Calculated properties

Q: What does HSE give for Ir on Zn's site in wurtzite ZnO in P63mc (charge +1, spin 1, about Cs symmetry, nucleus: Zn with 4 O at 1.96 to 1.99 Å, 3.19 Å from the atom with the most spin, mean of 2 alike) (remark: the isotropic part lacks core polarization)?
A: The ⁶⁷Zn A-tensor principal value closest to zero is -1.98 MHz, the ⁶⁷Zn principal hyperfine coupling constant (intermediate in magnitude) is -2.12 MHz and the ⁶⁷Zn HFC tensor eigenvalue of greatest magnitude is -3.13 MHz.